DFT results

Hafnium-site silicon in baddeleyite-type hafnia (charge -1, C1 symmetry) was studied in PBEsol at r²SCAN's lattice, where its mean distance from Si to 3 O neighbours (for the defect's Si) equals 1.703 Å.